Simulation summary

| Crystal | Case | Method | Remark | Result |
|---|---|---|---|---|
| interstitial Mo in amorphous Ru37Ta37N26 | relaxed from the largest voids, mean over sites | r2SCAN meta-GGA | not checked against measurements; a learned potential made the glass | solution energy relative to bulk Mo 1.31 eV |
| Ru in place of one Al atom 5.4 Å below the Al-terminated Al3Ti(110) surface | - | r2SCAN+rVV10 on rescaled rev-vdW-DF2 geometries | the same calculation in rev-vdW-DF2 missed its lab check on pure metals | energy to replace one aluminum atom with ruthenium using the elemental solids as reservoirs 0.33 eV |
| amorphous indium zinc oxide with an atomic In:Zn ratio of 1:1 | Zn atom (bonded to 4 O and 1 H; to 4 O without the defect; 1.93 Å from the defect) at interstitial H (charge -1; as H on metal; nearest metals In at 1.8 Å, Zn at 1.9 Å, In at 2.5 Å, In at 2.8 Å and Zn at 2.8 Å) | r2SCAN meta-GGA | such values missed their lab check; a learned potential made the glass; usually not the lowest form at this charge | ⁶⁷Zn quadrupole coupling constant (C_Q) 15.1 MHz; quadrupolar asymmetry parameter η_Q 0.59 |
| Si vacancy close to the SiO2/4H-SiC interface, SiO2 covering both polar faces of the 4H-SiC | 3.8 Å into the 4H-SiC from interface 2, the C face, (000-1), of 4H-SiC against SiO2, at a site bonded to 4 C | HSE06 hybrid DFT | one site in one model; this method missed its lab check | optical charge-transition level from charge -1 to -2, relative to the 4H-SiC VBM 2.81 eV; reorganisation energy released in charge state -2 after vertical charge transition from -1 0.37 eV; optical charge-transition level from charge -2 to -1, relative to the 4H-SiC VBM 2.08 eV; reorganisation energy released in charge state -1 after vertical charge transition from -2 0.36 eV; mass-weighted distortion ΔQ (-1/-2) 1.0 amu^½ Å |
| gas-phase reaction GeMe4 + NH3 → GeMe3(NH2) + CH4 | - | transition-state theory on CCSD(T)//PBE0-D3(BJ) | not checked against measurements; the barrier from the reactants' complex may be much higher | log10 of the reaction frequency per molecule (s⁻¹) in 100 Pa of co-reactant at 200 °C -23.0; log10 of the reaction frequency per molecule (s⁻¹) in 100 Pa of co-reactant at 300 °C -18.4; log10 of the reaction frequency per molecule (s⁻¹) in 100 Pa of co-reactant at 400 °C -15.1 |
| bare Ru(0001) versus amorphous HfO2 with 6.7 OH per nm² | initial uptake of (cyclopentadienyl)tris(dimethylamido)hafnium after the inhibitor benzaldehyde (100 Pa; a layer with a one-molecule gap in each cell wherever it stays), precursor at 10 Pa | transition-state theory on optB88-vdW//r2SCAN+rVV10 (no better than guessing on published processes) | r2SCAN+rVV10 missed its lab check on sticking probabilities; first steps on ideal surfaces, not a film's selectivity; one patch of a glass that a learned potential made; this approach missed its lab check on selectivity; uptake on Ru(0001) may be too high | base-10 logarithm of the uptake rate on Ru(0001) relative to HfO2 at 150 °C -4.3; base-10 logarithm of the uptake rate on Ru(0001) relative to HfO2 at 250 °C -5.6; base-10 logarithm of the uptake rate on Ru(0001) relative to HfO2 at 350 °C -6.4 |
| anatase cell of 16 TiO2 units in which barium replaces 1 of the titanium atoms and 1 oxygen atom is missing | lowest arrangement found, stress-free, space group P1, the ideal anatase cell's axes a ≤ b | DFT (PBEsol) | the same calculation in PBEsol on the r2SCAN+rVV10 structure missed its lab check; the anatase cell is partly reconstructed | aa component of the electronic dielectric tensor 6.51; ion-clamped dielectric constant along b 6.18; electronic (ion-clamped) permittivity along c 5.92 |
| subsurface interstitial B under the ferromagnetic Co(0001) surface | 2.1 B atoms/nm², most stable site 2.15 to 4.3 Å deep | r2SCAN+rVV10 on rescaled rev-vdW-DF2 geometries | the same calculation in rev-vdW-DF2 missed its lab check on pure metals | E_abs = E(host + B) − E(host) − [E(BH3, gas) − 3/2 E(H2, gas)] -0.07 eV; E − E(B on surface) -0.02 eV |
| Ag adatom on bare GaN(10-10) | - | DFT (PBEsol) | the same calculation in r2SCAN+rVV10 missed its lab check on barriers | E_d (hopping, easiest direction) 0.323 eV; activation energy for surface diffusion by hopping, second-lowest-barrier direction 0.616 eV |
| Ru(CH3CH(CH2)CH3)Cl(CO)3 on the Al termination of RuAl(100) | - | optB88-vdW//rev-vdW-DF2 | the same calculation in rev-vdW-DF2 missed its lab check | formation energy with Ru(s), CH4(g), H2O(g), HCl(g) and H2(g) as reference species 4.82 eV |
| amorphous indium zinc oxide with an atomic In:Zn ratio of 2:1 | Zn atom (bonded to 4 O; 3.98 Å from the defect) at an O vacancy (charge +2; the missing O was bonded to 3 In and 1 Zn; nearest metals In at 2.1 Å, In at 2.2 Å, Zn at 2.3 Å, In at 2.7 Å and Zn at 3.2 Å) | LAK on r2SCAN geometries | such values missed their lab check; a learned potential made the glass; includes a lasting rearrangement of the glass | ⁶⁷Zn quadrupole coupling constant (C_Q) 32.4 MHz |
| V_O in amorphous In-Ga-O (In:Ga = 1:5 at. ratio) | mean over samples, Fermi level at the conduction band minimum, against ½O2 | DD-PBE0 | a learned potential made the glass; not checked against measurements | min. E_f over sites (charge state +2) 3.85 eV; min. E_f over sites (charge state 0) 2.79 eV |